Simulation summary

GdErV2O8 (I-4m2) by DFT (PBE) -> energy of formation -2.9 eV/atom
(001) rock-salt TlBr surface (Fm-3m), 13.5 Å film by optB88-vdW -> electron affinity 2.9 eV
(110) beta-tin Si surface (I4_1/amd), 8.5 Å film by DFT (PBE) (remark: doubtful: the k-mesh, or the interpolation on it, may be too coarse) -> density of states within about 0.2 eV of the Fermi level 0.476 states/eV per atom
Na4AgCl5 (C2/m), S substituting for Cl (site 3 of 3), 1 in 15 by DFT (PBE) -> net spin moment of the cell 0.999 μB, largest spin moment on one atom 0.200 μB
MgY2Se4 (Fd-3m) by DFT (PBE) -> shear modulus (Hill average) 19.15 GPa, Young's modulus (Hill average) 51.16 GPa, elastic constant C11 69.78 GPa, elastic constant C12 43.17 GPa, elastic constant C44 24.44 GPa, Poisson's ratio (Hill average) 0.336
Ga3InTe2Se2 (P3m1), Hg_Ga defect (next to 1 Ga and 3 Se), 1 in 12 by PBE+D3 -> calculated widest gap near the Fermi level 0.266 eV, calculated gap between filled and empty levels 0.000 eV
(100) NiFeYSi2 surface (I-4m2), 5.8 Å film by RPBE (remark: doubtful) -> calculated band gap 0.0 eV
(0001) 4H-Ge surface (P6_3/mmc), 6.7 Å film, hydrogen-capped by DFT (LDA) -> electron affinity 3.2 eV